Simulation summary

A neutral Al-on-Ca antisite (next to 12 Al, 1 Ca and 3 Y) in Ca3YAl8 (P3m1) (36-atom cell, from the pure elements) was studied in optB88-vdW (remark: doubtful: it includes the strain energy of another functional's geometry), where its formation energy E_f equals 1.46 eV.
Neutral Ru on the Co site in GaCoRuSi (No. 216) (32-atom cell, from the pure elements) was studied in r²SCAN, where its formation energy E_f equals -0.97 eV.
A neutral Si-site vacancy (site 3 of 3) in Fe8Mn3Si5 (No. 221) (32-atom cell, from the pure elements) was studied in r²SCAN (remark: doubtful), where its formation energy E_f equals 3.49 eV.
Within PET-OMAD-S (machine-learned potential), neutral Ti on the Hf site in Ti3WHfC5 (No. 160) (40-atom cell, from the pure elements) is found to have a formation energy E_f of -0.05 eV.
Within HSE, neutral Cu on the Ag site (5-fold site) in Sn4CuAg3La2 (No. 115) (30-atom cell, from the pure elements) (remark: doubtful: it includes the strain energy of another functional's geometry) is found to have a formation energy E_f of -0.24 eV.
A neutral H-site vacancy (next to 6 H and 3 Lu) in LuH3 (lutetium trihydride) (No. 165) (24-atom cell, H-rich) was studied in r²SCAN (remark: doubtful: the cell isn't fully relaxed), where its formation energy E_f equals 1.23 eV.
A neutral Ni-site vacancy in NiIrMnV (No. 47) (32-atom cell, from the pure elements) was studied in GGA-PBEsol (remark: doubtful), where its formation energy E_f equals 2.85 eV.
Within GGA-PBEsol, a neutral P-site vacancy in AlIn3N2P2 (No. 38) (32-atom cell, from the pure elements) is found to have a formation energy E_f of 0.97 eV.